DFT results

We ran SG4 on Ag2 Ge1 Mg1 S4 (space group I4̄) (remark: doubtful) and found that its hole mass (harmonic mean over directions) is 0.675 m_e.
We ran WC on GaB3N4 (space group P-43m) and found that its hole mass (harmonic mean over directions) is 0.668 m_e.